First-principles data

Q: What does DFT-r2SCAN give for Er2LuC2 (P3m1) (remark: 4f moments left out; the magnetic order is undecided)?
A: The largest atomic moment is 0.04 μB, the magnetisation is 0.05 T and the size of the spin polarisation at Fermi level is 5 %.

Task: estimate the DFT-r2SCAN result for CaMgCoSnS4 (Pm).
Answer: largest atomic moment 2.31 μB, magnetisation 0.00 T and lead of parallel spins over the best other order -85 meV per magnetic atom

Q: What does r2SCAN+U give for Cd4NiO5 (C2/m)?
A: The largest atomic moment is 1.71 μB, the magnetisation is 0.00 T and the lead of parallel spins over the best other order is -1 meV per magnetic atom.

Task: estimate the r2SCAN+U result for VMoSiO5 (C2/c).
Answer: largest atomic moment 1.73 μB, magnetisation 0.00 T and lead of parallel spins over the best other order -170 meV per magnetic atom

Task: estimate the DFT-r2SCAN result for Hf3Co4Ru2Sn3 (I4/mmm).
Answer: largest atomic moment 1.27 μB, magnetisation 0.25 T, size of the spin polarisation at Fermi level 98 % and lead of parallel spins over the best other order 14 meV per magnetic atom

Task: estimate the r2SCAN+rVV10 result for VAg2As2 (C2/m) (remark: the magnetic order is undecided).
Answer: largest atomic moment 0.54 μB, magnetisation 0.01 T, size of the spin polarisation at Fermi level 7 % and lead of parallel spins over the best other order 0.0 meV per magnetic atom

Task: estimate the DFT-r2SCAN result for LiMg2Fe3Te6 (P-31m).
Answer: largest atomic moment 3.45 μB, magnetisation 0.00 T, size of the spin polarisation at Fermi level 0.00 % and lead of parallel spins over the best other order -61 meV per magnetic atom

Q: What does DFT-r2SCAN give for MgVCrCuZnSn (P1) (remark: the magnetic order is undecided)?
A: The largest atomic moment is 3.14 μB, the magnetisation is 0.00 T, the size of the spin polarisation at Fermi level is 0.00 % and the lead of parallel spins over the best other order is -308 meV per magnetic atom.

Q: What does DFT-r2SCAN give for MnInAs (P4/nmm)?
A: The largest atomic moment is 3.84 μB, the magnetisation is 0.00 T, the size of the spin polarisation at Fermi level is 0.00 % and the lead of parallel spins over the best other order is -301 meV per magnetic atom.

Task: estimate the DFT-r2SCAN result for CrAu7Bi (Pmmn).
Answer: largest atomic moment 3.81 μB, magnetisation 0.00 T, size of the spin polarisation at Fermi level 0.00 % and lead of parallel spins over the best other order -39 meV per magnetic atom

Q: What does r2SCAN+U give for Ti3SiO6 (P-1)?
A: The largest atomic moment is 1.03 μB and the magnetisation is 0.00 T.

Q: What does DFT-r2SCAN give for FeNi2Sn3 (Cmmm)?
A: The largest atomic moment is 2.42 μB, the magnetisation is 0.00 T, the size of the spin polarisation at Fermi level is 0.00 % and the lead of parallel spins over the best other order is -103.9 meV per magnetic atom.